Computed values

crystal	space group	system	functional	remark	result
tantalum(III) nitride	#189	ε-phase structure	r²SCAN	-	Bader charge of Ta (on the site beside 3 N) 1.28 e; Bader charge of Ta (on the site beside 6 N) 1.89 e; Bader charge of N (on the site beside 5 Ta) -1.69 e
clean m-HfO2(-111)	-	Ta atom (bonded to 5 Cl, and to O of the surface) of intact adsorbed TaCl5, θ = 0.76 nm⁻²	r²SCAN on r²SCAN+rVV10 geometries	-	Bader charge of Ta (ground state) 2.62 e; Bader charge of Ta (with the core hole, counting its charge) 2.34 e; adsorbate's gain of Bader electrons with the core hole (which overstates the charge transfer) 0.39
clean (100) surface of silicon with p(2×2) ordering of buckled dimers	-	Ta atom (bonded to 4 N, and to Si of the surface) of intact adsorbed Ta(NtBu)(NEt2)3, θ = 0.42 nm⁻²	r²SCAN on r²SCAN+rVV10 geometries	at best metastable, as a reacted form is lower	Bader charge of Ta (ground state) 2.23 e
iridium monosilicide	#62	vacancy-assisted Ta migration, Ir-site species + V_Ir pair, cell setting with b < a < c	r²SCAN	-	Bader charge of Ta (in the lowest state) 1.45 e; magnetic moment of Ta (in the lowest state) 0 μB; relaxation volume (in the lowest state) 0.0 Å³; shortest Ta-Si distance (in the lowest state) 2.54 Å; shortest Ta-Ir distance (in the lowest state) 2.67 Å